Computed values

PBEsol (partly with r²SCAN force constants) + T-matrix and Boltzmann transport predicts that a W substitutional on Ga (W_Ga) in GaSb (300 K, defect conc. 1E20/cm3, q = +1, 2 unpaired e⁻, relaxation-time approx., excl. free-carrier scattering) (remark: the same calculation in r2SCAN missed its lab check on dopants that give free carriers; the defect's scattering is probably a little low; leaves out scattering by the defect's spin or reorientation; the host's gap nearly or wholly closes in this functional) has an upper cutoff frequency for 50% of the cumulative phonon thermal conductivity of 0.93 THz and a phonon mean free path at 50% cumulative thermal conductivity of 320 nm.

PBEsol (partly with r²SCAN force constants) + T-matrix and Boltzmann transport predicts that an Er substitutional on Si (Er_Si) in 4H-SiC in P6₃mc (4H polytype, quasi-cubic (k) Si site, charge state +1, 2 unpaired electrons, no free-carrier scattering, 1×10²⁰ cm⁻³, 300 K, RTA) (remark: the same calculation in r2SCAN missed its lab check on dopants that give free carriers; the defect's scattering is probably a little low; leaves out scattering by the defect's spin or reorientation; rough, as its electronic state depends on the k-points; sensitive to a small gap between the defect's levels) has an upper cutoff frequency for 50% of the cumulative phonon thermal conductivity of 5.5 THz and a phonon mean free path at 50% cumulative thermal conductivity of 110 nm.

PBEsol (partly with r²SCAN force constants) + T-matrix and Boltzmann transport gives interstitial Na in wurtzite GaN in P63mc (charge +1, no free-carrier scattering, 1e20 defects/cm³, 300 K, relaxation-time approximation) (remark: the same calculation in r2SCAN missed its lab check on dopants that give free carriers; the defect's scattering is probably a little low) an upper cutoff frequency for 50% of the cumulative phonon thermal conductivity of 2.1 THz and a phonon mean free path at 50% cumulative thermal conductivity of 950 nm.

HSE06 (partly with r²SCAN force constants) + T-matrix and Boltzmann transport predicts that an interstitial Al atom (Alᵢ) in MgO (BTE-RTA, T = 300 K, q = +1, n_def = 1e20 cm⁻³, carrier-phonon scattering not included) (remark: the same calculation in r2SCAN missed its lab check on dopants that give free carriers; the defect's scattering is probably a little low) has an upper cutoff frequency for 50% of the cumulative phonon thermal conductivity of 5.3 THz and a phonon mean free path at 50% cumulative thermal conductivity of 19 nm.

PBEsol (partly with r²SCAN force constants) + T-matrix and Boltzmann transport predicts that a substitutional Ir impurity (Ir_Ge) in Ge (BTE-RTA, T = 300 K, q = -1, n_def = 1e20 cm⁻³, carrier-phonon scattering not included) (remark: the same calculation in r2SCAN missed its lab check on dopants that give free carriers; rough, as its electronic state depends on the k-points; the host's gap nearly or wholly closes in this functional; the force constants are rough; sensitive to a small gap between the defect's levels) has an upper cutoff frequency for 50% of the cumulative phonon thermal conductivity of 2.2 THz and a phonon mean free path at 50% cumulative thermal conductivity of 53 nm.

PBEsol (partly with r²SCAN force constants) + T-matrix and Boltzmann transport predicts that interstitial C in beta-Ga2O3 in C2/m (charge +4, no free-carrier scattering, 1e20 defects/cm³, 300 K, relaxation-time approximation) (remark: the same calculation in r2SCAN missed its lab check on dopants that give free carriers; the defect's scattering is probably a little low; rough, as a distortion around the defect is nearly unstable) has an upper cutoff frequency for 50% of the cumulative phonon thermal conductivity of 2.1 THz and a phonon mean free path at 50% cumulative thermal conductivity of 27 nm.